Computed values

Zr5Ni2 (P-1) by HSE06 → density of electronic states g(E) within roughly 0.4 eV on either side of the Fermi level 0.760 states/eV per atom
Mg2TiPd9 (P4/mmm) by optPBE-vdW → density of electronic states g(E) within roughly 0.4 eV on either side of the Fermi level 0.860 states/eV per atom
YNp3H8 (Pm-3m) by LDA → density of electronic states g(E) within roughly 0.4 eV on either side of the Fermi level 1.346 states/eV per atom, spin polarization near the Fermi level 76.18 %, GH 30.68 GPa, E_VRH 82.67 GPa, maximum local spin moment 2.894 μB, ΔH_mix relative to NpH2 (Fm-3m) and YH2 (Fm-3m) 6.143 meV atom⁻¹
Sc4ZrNi2Bi (Fmmm), point defect Sn(Bi), 1 in 4 by HISS → density of electronic states g(E) within roughly 0.4 eV on either side of the Fermi level 0.637 states/eV per atom
BaPd6Si4 (P-6m2), point defect Ga(Si) (8-fold site), 1 in 12 by PBEsol → density of electronic states g(E) within roughly 0.4 eV on either side of the Fermi level 0.418 states/eV per atom
FeZrF6 (Fm-3m), neutral Zr vacancy, 32-atom cell by HSE06 → density of electronic states g(E) within roughly 0.4 eV on either side of the Fermi level 0.055 states/eV per atom, spin polarization near the Fermi level -24.31 %, total magnetic moment per cell 20 μB, maximum local spin moment 4.344 μB
Hf3Ti2TaN6 (C2/m) by HISS → density of electronic states g(E) within roughly 0.4 eV on either side of the Fermi level 0.309 states/eV per atom
YIr6Ge3Si (P-6m2), neutral point defect Si(Ge), 33-atom cell by r2SCAN → density of electronic states g(E) within roughly 0.4 eV on either side of the Fermi level 0.335 states/eV per atom
Ti4Ir3 (P-1), neutral point defect V(Ir) (site 2 of 3), 28-atom cell by r2SCAN → density of electronic states g(E) within roughly 0.4 eV on either side of the Fermi level 0.733 states/eV per atom
InGa2V3C3Ge3, two-dimensional (2D) nanosheet by r2SCAN → density of electronic states g(E) within roughly 0.4 eV on either side of the Fermi level 0.502 states/eV per atom
TiNb2Cu (P4mm) by PBEsol → density of electronic states g(E) within roughly 0.4 eV on either side of the Fermi level 1.000 states/eV per atom
Ag7Al3 (Pm), point defect Au(Ag) (site 3 of 7), 1 in 28 by mBEEF (remark: doubtful) → density of electronic states g(E) within roughly 0.4 eV on either side of the Fermi level 0.241 states/eV per atom
Ti3Cr3CN5 (P3m1), point defect B(N) (site 1 of 5), 1 in 20 by HSE06 (remark: not the ground state; doubtful: the cell isn't fully relaxed) → density of electronic states g(E) within roughly 0.4 eV on either side of the Fermi level 0.140 states/eV per atom, spin polarization near the Fermi level -14.86 %, total magnetic moment per cell 33.61 μB, maximum local spin moment 2.657 μB
ScSnO2 (R-3m), neutral point defect Sn(i), 28-atom cell by r2SCAN → density of electronic states g(E) within roughly 0.4 eV on either side of the Fermi level 0.114 states/eV per atom
SrPtGe (P213) by r2SCAN → density of electronic states g(E) within roughly 0.4 eV on either side of the Fermi level 0.245 states/eV per atom
Ca6Pd5 (C2/m), point defect Cu(Pd) (site 1 of 3), 1 in 15 by LDA → density of electronic states g(E) within roughly 0.4 eV on either side of the Fermi level 0.402 states/eV per atom
full-Heusler MnCo2Si, point defect As(Mn), 1 in 8 by AM05 → density of electronic states g(E) within roughly 0.4 eV on either side of the Fermi level 0.439 states/eV per atom, spin polarization near the Fermi level 27.21 %, total magnetic moment per cell 38.08 μB, maximum local spin moment 3.027 μB
Fe2CoPtB2 (Fmm2), neutral point defect Co(Pt), 36-atom cell by r2SCAN → density of electronic states g(E) within roughly 0.4 eV on either side of the Fermi level 0.551 states/eV per atom, spin polarization near the Fermi level -54.48 %, total magnetic moment per cell 39.93 μB, maximum local spin moment 2.685 μB
TiTa2V3C3 (P3m1), W substituting for V (site 1 of 3), 1 in 12 by HSE06 → density of electronic states g(E) within roughly 0.4 eV on either side of the Fermi level 0.328 states/eV per atom
SrMgAlSn2 (I-4m2) by rVV10 → density of electronic states g(E) within roughly 0.4 eV on either side of the Fermi level 0.394 states/eV per atom
ScHfPd6 (P4/mmm) by vdW-DF2 (remark: doubtful) → density of electronic states g(E) within roughly 0.4 eV on either side of the Fermi level 0.284 states/eV per atom
Co4Ga3Sn (R-3m), point defect Al(Sn), 1 in 4 by r2SCAN+rVV10 (remark: doubtful) → density of electronic states g(E) within roughly 0.4 eV on either side of the Fermi level 0.372 states/eV per atom, spin polarization near the Fermi level 13.76 %, total magnetic moment per cell 8.38 μB, maximum local spin moment 0.954 μB
Ni5Al3 (Cmmm), point defect Pt(Ni) (next to 6 Al and 7 Ni), 1 in 20 by HSE06 → density of electronic states g(E) within roughly 0.4 eV on either side of the Fermi level 0.293 states/eV per atom
Ba3AlO5 (I4/mcm), point defect Zn(Al), 1 in 8 by HSE06 → density of electronic states g(E) within roughly 0.4 eV on either side of the Fermi level 0.573 states/eV per atom
D019 MoIr3, point defect Rh(Mo), 1 in 6 by HSE12s+SOC → density of electronic states g(E) within roughly 0.4 eV on either side of the Fermi level 0.578 states/eV per atom
PtBiSe (P213), Pb substituting for Bi, 1 in 8 by r2SCAN-L → density of electronic states g(E) within roughly 0.4 eV on either side of the Fermi level 0.423 states/eV per atom
ZrTi4Co (P4/mmm), point defect Ta(Zr), 1 in 4 by PBEsol → density of electronic states g(E) within roughly 0.4 eV on either side of the Fermi level 1.175 states/eV per atom, spin polarization near the Fermi level -0.34 %, total magnetic moment per cell 0.746 μB, maximum local spin moment 0.309 μB
MgRh2 (Fd-3m), point defect Ir(Rh), 1 in 16 by PBEsol → density of electronic states g(E) within roughly 0.4 eV on either side of the Fermi level 1.033 states/eV per atom
C54 TiSi2, point defect Rh(Ti), 12.5% Rh by SOGGA → density of electronic states g(E) within roughly 0.4 eV on either side of the Fermi level 0.390 states/eV per atom
L12 TaCo3, point defect Al(Co), 1 in 24 by HSE06 → density of electronic states g(E) within roughly 0.4 eV on either side of the Fermi level 0.337 states/eV per atom
Ta2NbN3 (P-6), point defect Pb(Nb), 1 in 6 by r2SCAN → density of electronic states g(E) within roughly 0.4 eV on either side of the Fermi level 0.172 states/eV per atom
Ti5Ge2Si (Fmmm), point defect Bi(Si), 1 in 4 by r2SCAN → density of electronic states g(E) within roughly 0.4 eV on either side of the Fermi level 0.999 states/eV per atom